DFT results

Q: What does r2SCAN+D3(BJ)-ATM give for the (010) ordered Ge0.5Si0.5O2 surface (space group P21/c) (6.6 Å thick film)?
A: The E_vac − E_CBM is 5.06 eV.